First-principles data

Compound	Symmetry	Case	Theory	Density of states within about 0.4 eV of the Fermi level [states/eV per atom]
orthorhombic zirconium titanium tantalum silicide ZrTiTa2Si8	Amm2	-	HSE06	0.342
tetragonal intermetallic Ti9NbZn2	P4/mmm	Hf_Ti defect (site 2 of 4), 1 out of 18	SG4	1.330
rhombohedral intermetallic Ti2Pt3Cu3	R32	Pd_Pt defect, 1 out of 12	PBEsol	0.407
Hf4CuZn3	P4/mmm	neutral Zn vacancy (site 2 of 2), 32-atom cell	PBEsol	0.801